Simulation summary

Crystal	System	Functional	Remark	W 4f7/2 binding energy (referenced to the Fermi level, calibrated to one measured line) [eV]	Binding energy offset of the tungsten 4f7/2 photoemission peak from the substrate's own peak [eV]	W 4f7/2 CLS in the initial-state approximation, relative to the substrate peak [eV]	W 4f7/2 XPS shift due to final-state effects, measured from the substrate's own peak [eV]
bare W(110)	surface W atom (bonded to 10 W, and to F and S of the adsorbate; 0.1 Å above the adsorbate-free surface's top heavy atom) beside reacted SF4 (split into S (on W) and 4 × F (on W)), coverage 0.88 per nm²	r²SCAN ΔSCF on r²SCAN+rVV10 geometries	its lab check passed, but had no case like this; other products may be lower	31.64	0.25	0.44	-0.19